Computed values

When aqueous [Ga(C2H7NO)(H2O)4]³⁺ (octahedral, singlet, ligand bound by 1 alcohol OH and 1 amine N, protonated at coordinated alcohol O; ligand, in any protonation state: ethanolamine) is calculated with ωB97M-V/SMD//B3LYP-D4 with no outer waters, the Ga–N(amine) Wiberg bond index is 0.47, the Wiberg bond order from Ga to the ligand's alcohol OH is 0.38, the min. Ga–O(aqua) Wiberg bond order (WBO) is 0.39 and the highest WBI among the Ga–H2O bonds is 0.41.
When [Ga(C2H7NO)(OH)(H2O)3]2+ (solvent: water) (octahedral, singlet, ligand bound by 1 alcohol OH and 1 amine N, protonated at coordinated alcohol O; ligand, in any protonation state: ethanolamine) is calculated with ωB97M-V/SMD//B3LYP-D4 with no outer waters, the Ga–N(amine) Wiberg bond index is 0.44, the Wiberg bond order from Ga to the ligand's alcohol OH is 0.33, the Ga–hydroxido Wiberg BO is 0.69, the min. Ga–O(aqua) Wiberg bond order (WBO) is 0.35 and the highest WBI among the Ga–H2O bonds is 0.36.